Calculated properties

Calculations on a hexagonal wurtzite ZnO(0001) slab between the N-terminated (111) surfaces of two HfN electrodes shorted together (8 cation planes thick, rock-salt HfN strained to fit the film, abrupt single-domain model, planes counted from the interface that the polarization points away from) with r2SCAN+rVV10 (remark: not checked against measurements; an electrode reconstructed) yield an out-of-plane polar cation-anion offset in cation plane 7 of 0.63 Å and an out-of-plane polar cation-anion offset in cation plane 8 of 0.66 Å.

With r2SCAN+rVV10, we obtain for a hexagonal wurtzite Al0.67Sc0.33N(0001) slab between the Ti-terminated (111) surfaces of two TiN electrodes shorted together (8 cation planes thick, ordered alloy with zigzag chains of the rarer cation, rock-salt TiN strained to fit the film, single domain, with Mg in place of all the outermost cations at its top interface, polarized away from the top interface, planes counted from the interface that the polarization points away from) (remark: not checked against measurements; the electrode is strained by up to 5.6%) an out-of-plane polar cation-anion offset in cation plane 7 of 0.50 Å and an out-of-plane polar cation-anion offset in cation plane 8 of 0.54 Å.

With r2SCAN+rVV10, we obtain for tetragonal (P4mm) PbZr0.5Ti0.5O3(001) sandwiched between short-circuited Ag(001) electrodes (16 cation planes thick, ending in (Zr,Ti)O2 below and PbO above, ordered alloy, fcc Ag strained to fit the film, single domain, polarized toward the top interface, planes counted from the interface that the polarization points away from) (remark: not checked against measurements) an out-of-plane polar cation-anion offset in cation plane 7 of 0.34 Å, an out-of-plane polar cation-anion offset in cation plane 8 of 0.45 Å, an out-of-plane polar cation-anion offset in cation plane 9 of 0.33 Å, an out-of-plane polar cation-anion offset in cation plane 10 of 0.45 Å, an out-of-plane polar cation-anion offset in cation plane 11 of 0.33 Å and an out-of-plane polar cation-anion offset in cation plane 12 of 0.45 Å.

With r2SCAN+rVV10, we obtain for the TaC(110)/w-AlN(0001)/TaC(110) heterostructure under short-circuit boundary conditions (8 cation planes thick, rock-salt TaC strained to fit the film, abrupt single-domain model, planes counted from the interface that the polarization points away from) (remark: not checked against measurements; an electrode reconstructed) an out-of-plane polar cation-anion offset in cation plane 7 of 0.59 Å and an out-of-plane polar cation-anion offset in cation plane 8 of 0.62 Å.

With r2SCAN+rVV10, we obtain for tetragonal (P4mm) KNbO3(001) sandwiched between short-circuited Rh(001) electrodes (16 cation planes thick, ending in NbO2 below and KO above, fcc Rh strained to fit the film, abrupt single-domain model, polarized toward the top interface, reached by spontaneous reversal from the opposite polarity, planes counted from the interface that the polarization points away from) (remark: not checked against measurements) an out-of-plane polar cation-anion offset in cation plane 7 of 0.15 Å, an out-of-plane polar cation-anion offset in cation plane 8 of 0.10 Å, an out-of-plane polar cation-anion offset in cation plane 9 of 0.15 Å, an out-of-plane polar cation-anion offset in cation plane 10 of 0.10 Å, an out-of-plane polar cation-anion offset in cation plane 11 of 0.15 Å and an out-of-plane polar cation-anion offset in cation plane 12 of 0.10 Å.

Calculations on a wurtzite Zn0.67Mg0.33O(0001) capacitor with Zr(0001) electrodes under short-circuit boundary conditions (8 cation planes thick, ordered alloy with zigzag chains of the rarer cation, hcp Zr strained to fit the film, single domain, planes counted from the interface that the polarization points away from) with r2SCAN+rVV10 (remark: not checked against measurements; an interface reacted) yield an out-of-plane polar cation-anion offset in cation plane 7 of 0.69 Å and an out-of-plane polar cation-anion offset in cation plane 8 of -3.04 Å.

Calculations on a wurtzite Al0.86B0.14N(0001) capacitor with Ru(0001) electrodes under short-circuit boundary conditions (8 cation planes thick, ordered alloy with zigzag chains of the rarer cation, hcp Ru strained to fit the film, single domain, planes counted from the interface that the polarization points away from) with r2SCAN+rVV10 (remark: not checked against measurements; an interface reacted) yield an out-of-plane polar cation-anion offset in cation plane 7 of 0.57 Å and an out-of-plane polar cation-anion offset in cation plane 8 of 0.60 Å.